Computed values

Calculations on Cu₈ZnGe₂ [Immm] with r2SCAN yield a plasma frequency of 6.37 eV, a rms Fermi velocity of 8.30 ×10⁵ m/s, a resistivity times mean free path of 10.5 ×10⁻¹⁶ Ω m², a lowest plasma frequency of 5.91 eV, a highest plasma frequency of 7.15 eV and a resistivity times mean free path along best axis of 8.64 ×10⁻¹⁶ Ω m².
Calculations on Ti₂V₃Co [R3̄m] with r2SCAN yield a plasma frequency of 2.84 eV, a rms Fermi velocity of 3.07 ×10⁵ m/s, a resistivity times mean free path of 19.5 ×10⁻¹⁶ Ω m², a lowest plasma frequency of 2.64 eV, a highest plasma frequency of 3.22 eV and a resistivity times mean free path along best axis of 14.4 ×10⁻¹⁶ Ω m².
With r2SCAN, we obtain for C14 Laves phase KPb₂ a plasma frequency of 4.33 eV, a rms Fermi velocity of 8.13 ×10⁵ m/s, a resistivity times mean free path of 21.9 ×10⁻¹⁶ Ω m², a lowest plasma frequency of 4.06 eV, a highest plasma frequency of 4.46 eV and a resistivity times mean free path along best axis of 21.7 ×10⁻¹⁶ Ω m².
Calculations on Ti₃RhIr₂ [Cmmm] with r2SCAN yield a plasma frequency of 5.16 eV, a rms Fermi velocity of 3.89 ×10⁵ m/s, a resistivity times mean free path of 8.15 ×10⁻¹⁶ Ω m², a lowest plasma frequency of 4.60 eV, a highest plasma frequency of 6.03 eV and a resistivity times mean free path along best axis of 6.07 ×10⁻¹⁶ Ω m².